BLYP gives PdAuPtSn₂ intermetallic in P3m1 (on the lattice of PdAuNiSn2) a density of states within about 0.2 eV of the Fermi level of 0.338 states/eV per atom.

r²SCAN predicts that hcp Al in P63/mmc (+3.6% shear strain between [1-100] and [0001]) has a density of states within about 0.2 eV of the Fermi level of 0.389 states/eV per atom, a mean Fermi velocity of 14.87 10⁵ m/s and a shear stress of 0.986 GPa.

r²SCAN predicts that MgZr₂Ge (magnesium zirconium germanide) in P4/mmm has a density of states within about 0.2 eV of the Fermi level of 0.782 states/eV per atom, a mean Fermi velocity of 3.954 10⁵ m/s, a Drude plasma energy (mean over directions) of 4.786 eV, a Drude plasma energy (in the basal plane) of 5.040 eV, a Drude plasma energy (along c) of 4.231 eV and a resistivity times mean free path, ρλ (mean over directions) of 10.77 10⁻¹⁶ Ω m².

vdW-DF-cx predicts that Pt₅In intermetallic in P-62m has a density of states within about 0.2 eV of the Fermi level of 1.097 states/eV per atom.

OFR2 gives AuCu intermetallic in I4₁/amd a density of states within about 0.2 eV of the Fermi level of 0.287 states/eV per atom and a mean Fermi velocity of 11.21 10⁵ m/s.

revTPSS predicts that Rb₃AgTe (rubidium silver telluride) in P6₃/m (on the lattice of Cs3AgTe) (remark: doubtful) has a density of states within about 0.2 eV of the Fermi level of 0.451 states/eV per atom.

GGA-PBEsol gives IrRhCu₂ intermetallic in P4mm a density of states within about 0.2 eV of the Fermi level of 0.860 states/eV per atom, a mean Fermi velocity of 3.122 10⁵ m/s, a shear modulus (Hill average) of 105.1 GPa, a Young's modulus (Hill average) of 274.0 GPa, an elastic constant C11 of 386.8 GPa and an elastic constant C12 of 165.2 GPa.

LDA gives TaNb in Cmme (on the lattice of TaW) a density of states within about 0.2 eV of the Fermi level of 1.372 states/eV per atom and a mean Fermi velocity of 4.615 10⁵ m/s.

HSE06 predicts that SrTbZn₂Ga₂ intermetallic in P-3m1 has a density of states within about 0.2 eV of the Fermi level of 0.314 states/eV per atom, a spin polarisation near the Fermi level of -1.91 % and a largest spin moment on one atom of 6.088 μB.

r²SCAN predicts that Bi2Te3-type In₂Te₃ (+2.4% uniaxial strain along [0001], other dimensions held) has a density of states within about 0.2 eV of the Fermi level of 0.266 states/eV per atom.

HSE06 predicts that MnPd5 in Cmmm has a density of states within about 0.2 eV of the Fermi level of 0.399 states/eV per atom, a spin polarisation near the Fermi level of -47.12 % and a largest spin moment on one atom of 4.451 μB.

GGA-PBEsol gives TiAgCuSn intermetallic in F-43m (on the lattice of TiRhCuSn) (remark: doubtful) a density of states within about 0.2 eV of the Fermi level of 0.918 states/eV per atom, a mean Fermi velocity of 2.424 10⁵ m/s and a largest spin moment on one atom of 0.000 μB.

MS1 predicts that ScTiCo₄ intermetallic in F-43m has a density of states within about 0.2 eV of the Fermi level of 1.034 states/eV per atom.

HSE06 predicts that Ba₂Ni₂In intermetallic in R-3m (at 1 GPa) has a density of states within about 0.2 eV of the Fermi level of 0.787 states/eV per atom.

GW (G0W0@PBEsol) predicts that Rh3Ru in Pm-3m has a density of states within about 0.2 eV of the Fermi level of 1.163 states/eV per atom and a mean Fermi velocity of 5.097 10⁵ m/s.

MS-B86bl gives MoNiGe₂ (molybdenum nickel germanide) in P4mm a density of states within about 0.2 eV of the Fermi level of 0.640 states/eV per atom and a mean Fermi velocity of 3.686 10⁵ m/s.